First-principles data

Q: What does r2SCAN on HSE06 geometries give for a Mg_Ga-V_P pair in gallium monophosphide (GaP) (charge -1, spin 1/2, about Cs symmetry, nucleus: Mg with 3 P at 2.52 to 2.55 Å, part of the defect, 3.28 Å from the atom with the most spin) (remark: the isotropic part lacks core polarization)?
A: The ²⁵Mg isotropic hyperfine coupling constant is 2.15 MHz and the b(²⁵Mg) = (A∥ − a)/2 is -0.51 MHz.